First-principles data

C adatoms on the Si-terminated (011) surface of MnP-type RhSi (axes b < a < c), lateral cell area: 1.58 nm² by RPBE//rev-vdW-DF2 (remark: not checked against measurements; the surface itself rearranges; lies above a mixture of thinner and denser layers in rev-vdW-DF2) -> average formation energy per adsorbate with respect to CH₄ and H₂ gases, 5.1 adsorbates/nm² 3.26 eV, average formation energy per adsorbate with respect to CH₄ and H₂ gases, 7.6 adsorbates/nm² 3.28 eV
monoclinic ordered Hf₀.₅Zr₀.₅O₂ (space group No. 7), oxygen–zirconium divacancy (V_O–V_Zr), polar orthorhombic phase, Hf and Zr in alternate (001) planes, charge -3, spin 1/2, on the O site with 1 Hf and 2 Zr at a mean 2.11 Å, about C1 symmetry, nucleus: Zr with 6 O at 2.00 to 2.28 Å, with the most spin by DD-PBE0 on HSE06 geometries -> e²qQ/h (⁹¹Zr) -36.4 MHz, Voronoi spin population of the atom 0.296 electrons
regular C-C bond with added F near the interface of SiO2 on the polar faces of 4H-SiC (model 4), 1.1 Å inside 4H-SiC from interface 1, SiO₂/4H-SiC on the (0001) Si face by HSE06 (remark: one site in one model; the defect moves or rebonds away from this site; the passivant doesn't stay bonded at the defect; not checked against measurements) -> binding energy with respect to atomic F (positive = exothermic binding), q = +1 → +1 4.27 eV, E_bind relative to an isolated F atom (Fermi energy at the 4H-SiC VBM, positive for exothermic binding) 3.19 eV
reduced-density amorphous InGaZnO₄ (ρ = 5.53 g cm⁻³), Zn atom (bonded to 4 O; 2.29 Å from the defect) at interstitial H (charge +1; as a hydroxyl; nearest metals Zn at 2.3 Å, Ga at 2.5 Å, In at 2.6 Å, Zn at 2.8 Å and In at 2.9 Å) by HSE06 on r2SCAN geometries (remark: such values missed their lab check; a learned potential made the glass) -> ⁶⁷Zn quadrupolar coupling constant C_Q -13.4 MHz